| compound | space group | system | theory | remark | result | measured |
|---|---|---|---|---|---|---|
| AgPt4Y | F-43m | - | DFT (r2SCAN) | - | average volume per atom 17.8 Å^3/atom | - |
| ZnSc2La | P4mm | - | rev-vdW-DF2 | doubtful: it includes the strain energy of another functional's geometry | enthalpy of formation -0.11 eV/atom | - |
| Cu4CdCaO6 | Pmm2 | (100)-plane biaxial strain: +1.5% | HSE12s | - | near-Fermi-level density of states (DOS, window half-width ≈ 0.4 eV) 0.210 states/eV per atom; E(ε) − E(0) 1.987 meV atom⁻¹; mean in-plane normal stress in the tension-positive convention 1.750 GPa | - |
| Ta6O | C2/m | - | r2SCAN+SOC | - | near-Fermi-level density of states (DOS, window half-width ≈ 0.2 eV) 0.499 states/eV per atom | - |
| TeO2 | Fdd2 | +3% [100]/[010] shear strain | DFT (PBEsol) | doubtful: it relaxed to a cell whose proportions differ from the given one's by over 8% | lowest Γ-point phonon frequency excluding acoustic modes (imaginary reported as negative) 139.2 cm⁻¹ | - |
| AlSiP | P3m1 | - | DFT (r2SCAN) | - | enthalpy of formation -0.44 eV/atom | - |
| ordered SrS0.5Se0.5 | P4/mmm | - | PET-OMat-S+D3(BJ) (machine-learned potential) | - | average volume per atom 28.5 Å^3/atom | - |
| NbFeF6 | Fm-3m | (001)-plane biaxial strain: -0.5% | PET-OMat-S (machine-learned potential) | - | lowest Γ-point phonon frequency excluding acoustic modes (imaginary reported as negative) 27.06 cm⁻¹ | - |
| La4O2TeS3 | Cm | - | r2SCAN+D3(BJ) | - | ⟨ε_∞⟩ 6.321; long-wavelength index of refraction (isotropic average) 2.514 | - |
| Ga3InAs2Sb2 | Amm2 | under 2 GPa pressure | PET-OMAD-S (machine-learned potential) | without LO-TO splitting | highest-frequency Γ mode without LO–TO splitting 240 cm⁻¹ | - |
| TiMoSi4 | F222 | - | BEEF-vdW | - | near-Fermi-level density of states (DOS, window half-width ≈ 0.2 eV) 0.359 states/eV per atom | - |
| Mo5NbTi2 | C2/m | - | r2SCAN+SOC | - | near-Fermi-level density of states (DOS, window half-width ≈ 0.2 eV) 0.940 states/eV per atom | - |
| paramontroseite VO2 | - | (010)-plane biaxial strain: +2.4% | DFT (PBEsol) | without LO-TO splitting | highest-frequency Γ mode without LO–TO splitting 622 cm⁻¹ | unstrained VO2 (low-temperature phase, P21/c): highest zone-centre phonon 710 cm⁻¹ (infrared-active, E perpendicular to a_m, infrared spectroscopy) |
| KTl2TaO4 | Cm | - | SevenNet-l3i5 (machine-learned potential) | - | lowest Γ-point phonon frequency excluding acoustic modes (imaginary reported as negative) 28.32 cm⁻¹ | - |
| SiO2 | Ibam | under uniaxial strain of -2.4% in the [100] direction | HSE06+BSE | - | binding energy of the first direct exciton 1.119 eV; refractive index at 589 nm including excitonic effects 1.605 | unstrained SiO2 (amorphous): refractive index 1.46 (glass); unstrained SiO2 (α-quartz, P3121): exciton binding energy 0.6 eV (single crystal, approximate, absorption edge minus first exciton peak) |
| Ni4MoNbSi6 | Pm | - | hybrid DFT (HSE06) | - | average volume per atom 13.7 Å^3/atom | - |
| BiCd2Ca2K4Sb3 | Fmm2 | - | HISS | - | bulk modulus K 22 GPa | - |
| Zr2SSeTe2 | P3m1 | - | hybrid DFT (HSE06) | doubtful: it includes the strain energy of another functional's geometry | enthalpy of formation -1.34 eV/atom | - |
| NiRhIrTa | Pmmm | - | mBEEF | - | average volume per atom 13.5 Å^3/atom | - |
| MoSi2-type PdZr2 | I4/mmm | - | DFT (PBEsol) | - | G_Hill 52.11 GPa; Hill-averaged Young's modulus 138.5 GPa; elastic stiffness constant C11 210.3 GPa; elastic stiffness constant C12 98.79 GPa; elastic stiffness constant C13 111.0 GPa; elastic stiffness constant C33 162.2 GPa | - |
| WCdS4 | I4_1/a | - | vdW-DF2 | doubtful: it relaxed to a cell whose proportions differ from the given one's by over 8% | lowest Γ-point phonon frequency excluding acoustic modes (imaginary reported as negative) 25.70 cm⁻¹ | - |
| Rb2TeSOF4 | Cm | - | DFT (r2SCAN) | - | mean nearest-neighbour distance of O 1.800 angstrom; mean nearest-neighbour distance of S 2.276 angstrom | - |
| VMoTi2N4 | P3m1 | using the Cr2MoVN4 cell parameters | TM | - | near-Fermi-level density of states (DOS, window half-width ≈ 0.2 eV) 0.625 states/eV per atom | - |
| GaIn2Au3O6 | C2/m | - | DFT (PBEsol) | - | bulk modulus K 146 GPa | - |